[r²SCAN] ZrNi₄S₄ [I4̄2m, #121]: density of states within about 0.2 eV of the Fermi level = 0.850 states/eV per atom, shear modulus (Hill average) = 22.99 GPa, Young's modulus (Hill average) = 64.40 GPa, elastic constant C11 = 144.6 GPa, elastic constant C12 = 80.64 GPa, elastic constant C13 = 94.84 GPa
[LAK] PbSb2O6 [P-31m]: calculated smallest direct gap = 3.226 eV